DFT results

An O atom (bonded to 2 In and 1 Zn; to 2 In, 1 Ga and 1 Zn without the defect; 1.92 Å from the defect) at interstitial H (charge +1; as a hydroxyl; nearest metals Ga at 2.3 Å, Zn at 2.4 Å, Zn at 2.6 Å, In at 2.8 Å and In at 2.8 Å) in amorphous form of InGaZnO4 was studied in LAK on r2SCAN geometries (remark: such values missed their lab check; a learned potential made the glass; includes a lasting rearrangement of the glass), where its C_Q(¹⁷O) equals 4.73 MHz. Within r2SCAN+rVV10, the reaction [C8H17O3P]H* + Ru(EtCp)2 → [C8H17O3P]Ru(EtCp)* + EtCpH (Ru(EtCp)2 = bis(ethylcyclopentadienyl)ruthenium) at a full inhibitor layer of octylphosphonic acid (bound by OctPO3H2 + OH* → PC8H18O3* + H2O; 0.7 per nm²) on SiOCH, modeled as methylated amorphous SiO2 with 2.8 Si-CH3 and 1.4 OH per nm² (1.45 nm² cell) (remark: not checked against measurements; an unconfirmed saddle; one patch of a glass that a learned potential made; the slab may have a lower form) is found to have an E_TS − E(separated reactants) of 1.20 eV and an activation energy E_a referenced to the adsorbed state of 2.09 eV. the reaction Mo(C6H6)2* + O* → Mo(cyclo[CCHCHCHCHCH])(C6H6)* + OH* on Mo(110) precovered with 9.1 O per nm² (1.75 nm² cell) was studied in harmonic transition-state theory on optB88-vdW//rev-vdW-DF2 (remark: the same calculation in rev-vdW-DF2 missed its lab check on clean surfaces' barriers; the barrier may be far too high, as the path may not begin at the reactant's lowest pose; may be too fast, as any rise to the separated fragments isn't counted), where its log10 k_fwd (s⁻¹ per site, unit coverages) at 200 °C equals -4.1, its log10 k_fwd (s⁻¹ per site, unit coverages) at 300 °C equals -1.1 and its log10 k_fwd (s⁻¹ per site, unit coverages) at 400 °C equals 1.0. Within r2SCAN+rVV10, the reaction Al(C2H5)3* → Al vacancy + Al(C2H5)3(g) at a top Al atom (originally bonded to 3 F and 3 O) on fluorine-passivated α-Al2O3(0001) with 10.2 fluorine atoms per nm² (in a rebuilt form of the surface, 1.37 nm² cell) (remark: not checked against measurements; a state may be metastable; the starting site has a lower form; the surface has many rebuilt forms, and lower ones may exist) is found to have an energy required for desorption of the etch product of 3.50 eV. Within RPBE//rev-vdW-DF2, SiF2(CH3)2(ads) → SiF2CH3(ads) + CH3(ads) on Ru(0001) (remark: the reactant is unbound in this method, so this means little) is found to have a barrier height from the adsorbed reactant to the transition state of 1.46 eV. SiH2 on mono-H-terminated Si(100)-(2×1), both dimer atoms carrying one H each (coverage 0.85 per nm², intact) was studied in r2SCAN+rVV10 (remark: not checked against measurements; at best metastable, as a reacted form is lower in r2SCAN+rVV10), where its ΔE_ads (negative means binding) equals -1.22 eV. Within PBE0-D3(BJ)//ωB97X-D3(BJ), the dissociative attachment process e + MoHCl3 → H⁻ + MoCl3 in the gas phase (remark: not checked against measurements) is found to have a minimum energy thermochemically required for the reaction at 0 K of 1.73 eV. The reaction [C4H10O3P]H* + MoCl5 → [C4H10O3P]MoCl4* + HCl at a full inhibitor layer of butylphosphonic acid (bound by BuPO3H2 + OH* → PC4H10O3* + H2O; 3.3 per nm²) on amorphous HfO2 with 6.7 OH per nm² (1.19 nm² cell) was studied in r2SCAN+rVV10 (remark: an unconfirmed saddle; one patch of a glass that a learned potential made), where its partial charge of the reacting H atom at the transition state from Bader analysis equals 0.52 e, its partial charge of the reacting O atom at the transition state from Bader analysis equals -1.38 e, its partial charge of the reacting Mo atom at the transition state from Bader analysis equals 2.17 e and its partial charge of the reacting Cl atom at the transition state from Bader analysis equals -0.48 e. wurtzite Ga0.75Sc0.25N doped with 8.33% B on the cation sites (stress-free, one quasi-random Ga32Sc12B4N48 cell, single domain) was studied in r²SCAN (remark: not checked against measurements), where its elastic tensor component C11 equals 274 GPa, its elastic tensor component C12 equals 128 GPa, its elastic tensor component C13 equals 113 GPa, its elastic tensor component C33 equals 269 GPa and its elastic tensor component C44 equals 80 GPa. Within detailed balance with unit sticking on optB88-vdW//rev-vdW-DF2, CpH adsorbed on Hf/N-terminated HfN(100) (remark: the same calculation in rev-vdW-DF2 missed its lab check on binding energies; the program warned about an electronic state) is found to have a log10(k_des/s⁻¹) at 200 °C of -2.5, a log10(k_des/s⁻¹) at 300 °C of 1.0 and a log10(k_des/s⁻¹) at 400 °C of 3.5. Within LAK on r2SCAN geometries, an O atom (neighbours Ga at 1.89 Å (which has 3 O), Zn at 1.99 Å (4 O), Zn at 1.99 Å (4 O), Zn at 2.11 Å (4 O); 3.16 Å from the defect) at an O vacancy holding one H (charge 0; as H on metal; the missing O was bonded to 2 Ga and 1 Zn; nearest metals Ga at 1.9 Å, Ga at 1.9 Å, Zn at 2.0 Å, Ga at 3.6 Å and Ga at 3.6 Å) in amorphous Ga-Zn oxide (Ga:Zn = 1:1) (remark: a learned potential made the glass; it may ionize in a larger cell; this form is never the stable one in HSE06) is found to have an integrated s spin density within the atom's PAW sphere of 0.008 electrons and a p spin population ρ_p inside the atom's PAW sphere of 0.045 electrons. Within rev-vdW-DF2, the dissociation step Al(CH3CH(CH2)CH3)2F(ad) → Al(CH3CH(CH2)CH3)2(ad) + F(ad) on the Al/Co-terminated CoAl(110) slab (remark: this method missed its lab check; only an estimate, as no saddle converged) is found to have a barrier height from the adsorbed reactant to the transition state of 0.61 eV and a saddle-point energy with respect to the gaseous reactant of -1.39 eV. Within PBEsol + Boltzmann transport with electron-phonon scattering, hcp Zn (remark: the same calculation in r2SCAN missed its lab check on Hall coefficients for a constant mean free path) is found to have a normal Hall coefficient at 295 K (low field along a, negative for n-type conduction) of 0.169 ×10⁻¹⁰ m³/C, an ordinary part of the weak-field Hall coefficient at 295 K for H//c (R_H < 0 if electron-like) of 1.19 ×10⁻¹⁰ m³/C, an orientation-averaged normal Hall coefficient at 295 K (low field, negative for n-type conduction) of 0.509 ×10⁻¹⁰ m³/C and a lattice-scattering-limited Hall mobility at 295 K based on averages over directions of 9.4 cm2/V·s. Within HSE06 on r2SCAN geometries, an O atom (bonded to 1 In, 2 Ga and 1 Zn at 1.93 to 2.16 Å) in amorphous In-Ga-Zn oxide (In:Ga:Zn = 2:2:1) (defect-free, quenched sample 3) (remark: such values missed their lab check; a learned potential made the glass) is found to have a C_Q(¹⁷O) of 3.74 MHz. the SnF4⁻ + NH3 channel of dissociative attachment to SnF4(NH3) in the gas phase was studied in r2SCAN-D4//ωB97X-D3(BJ) (remark: not checked against measurements), where its minimum energy thermochemically required for the reaction at 0 K equals -1.32 eV. Within PBEsol (partly with r2SCAN force constants) + T-matrix and Boltzmann transport, Sc at the Al position in wurtzite AlN (neutral, 1e20 defects/cm³) (remark: the same calculation in r2SCAN missed its lab check) is found to have a mean inverse phonon lifetime at 2 THz from defect-induced force-constant changes alone of 0.33 ns⁻¹, a mean inverse phonon lifetime at 3 THz from defect-induced force-constant changes alone of 1.9 ns⁻¹, a mean inverse phonon lifetime at 4 THz from defect-induced force-constant changes alone of 7.4 ns⁻¹, a mean inverse phonon lifetime at 6 THz from defect-induced force-constant changes alone of 80 ns⁻¹, a mean inverse phonon lifetime at 8 THz from defect-induced force-constant changes alone of 40 ns⁻¹ and a mean inverse phonon lifetime at 12 THz from defect-induced force-constant changes alone of 9.2 ns⁻¹.